At the r2SCAN level, CuAuAgIn in F-43m shows a volume of 17.0 Å³/atom.

At the r2SCAN level, BaSi4O9 in C2 shows a shear modulus (Hill average) of 47.02 GPa, a Young's modulus (Hill average) of 128.4 GPa, a Poisson's ratio (Hill average) of 0.365, a longitudinal speed of sound in a polycrystal of 7.339 km/s and a transverse speed of sound in a polycrystal of 3.382 km/s.

According to PBEsol, Sn<sub>4</sub>SSe<sub>6</sub>Te in P3m1 has a density of states within about 0.4 eV of the Fermi level of 0.166 states/eV per atom.

According to AM05, YTiPt<sub>2</sub> in P4/mmm has a theoretical band gap of 0.00 eV.

At the PET-OMat-S (machine-learned potential) level, Sc<sub>6</sub>MgZnO<sub>2</sub> in Fm-3m (+1.6% biaxial strain in the (110) plane) shows an energy relative to the unstrained cell of 5.400 meV/atom and a mean in-plane stress, positive in tension of 3.021 GPa.

According to MACE-MPA-0 (machine-learned potential), Ni<sub>4</sub>Cu<sub>3</sub> in I4/mmm has a volume of 11.4 Å³/atom.

At the PBEsol level, Zn<sub>2</sub>OSe in P4/nmm shows a formation energy of -0.84 eV/atom.

At the r2SCAN+rVV10 level, C2H8ClN5O in P-1 shows a theoretical smallest direct gap of 4.786 eV.

At the PBEsol level, Nb<sub>2</sub>Ru<sub>5</sub> in R-3m shows a theoretical band gap of 0.00 eV.

According to WC, B2 CoGa in Pm-3m (+0.75% biaxial strain in the (111) plane) has a density of states within about 0.2 eV of the Fermi level of 0.722 states/eV per atom and a mean Fermi velocity of 2.602 10⁵ m/s.

According to r2SCAN, Ca<sub>3</sub>Au<sub>2</sub>AgAl<sub>3</sub> in P-62m has a density of 6.020 g/cm³, a mean distance to the nearest neighbour of 2.849 Å, a lattice constant a of 7.167 Å, a lattice constant c of 4.359 Å and a mean distance from the Al site to its 4 nearest neighbours of 2.781 Å.

At the N12 level, Hf<sub>5</sub>In<sub>2</sub>N<sub>3</sub> in R-3m shows a density of states within about 0.2 eV of the Fermi level of 0.365 states/eV per atom.

At the EAM (force field) level, TaMoNiAl<sub>9</sub> in R3 (remark: doubtful: it relaxed to a cell whose proportions differ from the given one's by over 8%) shows a bulk modulus of 69 GPa.

According to rVV10, NbCoSe<sub>2</sub> in P-4m2 (+1.2% biaxial strain in the (001) plane) has a density of states within about 0.2 eV of the Fermi level of 0.771 states/eV per atom, a mean Fermi velocity of 1.648 10⁵ m/s, a spin polarisation near the Fermi level of 0.12 %, a largest spin moment on one atom of 0.732 μB, a magnetocrystalline anisotropy per volume (positive for an easy axis) of -0.321 MJ/m³ and an orbital moment of the most magnetic element of 0.029 μB.

According to LDA, ZrIr2Co in P4/mmm (-1.2% biaxial strain in the (100) plane) has a mean Fermi velocity of 3.825 10⁵ m/s, an energy relative to the unstrained cell of 5.513 meV/atom and a mean in-plane stress, positive in tension of -5.362 GPa.

According to PBEsol0, GaSeBr<sub>7</sub> in Pc (+2% uniaxial strain along [100], other dimensions held) has a theoretical smallest direct gap of 3.868 eV.

According to r2SCAN, Ag<sub>2</sub>HgSnSTe<sub>3</sub> in Cm (+1.6% biaxial strain in the (010) plane) has an energy relative to the unstrained cell of 3.009 meV/atom and a mean in-plane stress, positive in tension of 0.955 GPa.

At the r2SCAN level, Na<sub>5</sub>InF<sub>8</sub> in R-3m shows a volume of 14.6 Å³/atom.

According to LDA, PtFe<sub>5</sub> in C2/m (no spin) has a density of states within about 0.2 eV of the Fermi level of 1.520 states/eV per atom.

At the PBEsol level, RbAg3Cl6 in Cmmm shows a formation energy of -0.76 eV/atom.

According to r2SCAN, Ag<sub>2</sub>CuSiTe<sub>4</sub> in I-42m has a formation energy of -0.10 eV/atom.

At the r2SCAN level, barium orthovanadate (Ba<sub>3</sub>V<sub>2</sub>O<sub>8</sub>) in R-3m (+2% biaxial strain in the (0001) plane) shows a theoretical smallest direct gap of 4.255 eV. Measurements on unstrained Ba3V2O8 (rhombohedral, R-3m) find an optical gap of 4.0 eV (fundamental absorption boundary, optical absorption).

According to r2SCAN, Fe2PdPtTe8 in C2/m (remark: doubtful: it includes the strain energy of another functional's geometry) has a formation energy of -0.16 eV/atom.

According to r2SCAN, CsZn2I5 in C2, #5 has a volume of 42.7 Å³/atom.